Computed values

Crystal & Symmetry & Theory & Result \\
\hline
rhombohedral Y$_2$Rh$_3$Si & R$\bar{3}$m, No. 166 & r²SCAN & optical absorption per unit volume of a small spherical particle in water between 400 and 700 nm 14 μm²/μm³; optical absorption per unit volume of a small spherical particle in water between 700 and 1350 nm 3.8 μm²/μm³ \\
tetragonal Nb$_8$PdSi$_2$Sb$_4$ & I$\bar{4}$2m, No. 121 & r²SCAN & mean Nb Bader volume 15.7 Å^3; mean Pd Bader volume 20.3 Å^3; mean Si Bader volume 15.5 Å^3; mean Sb Bader volume 24.5 Å^3 \\
Ti5Nb2Au & I4/mmm & r²SCAN & DOS at the Fermi level 1.11 per eV per atom \\
hexagonal MgNi$_6$Si$_4$ & P$\bar{6}$m2, No. 187 & r²SCAN & average imaginary part of the interband relative permittivity (800–2500 nm) 39 \\